{"formula": "tetragonal LaTi2MgC", "sg": "P4/mmm, No. 123", "xc": "PBEsol", "bulk modulus [GPa]": 92}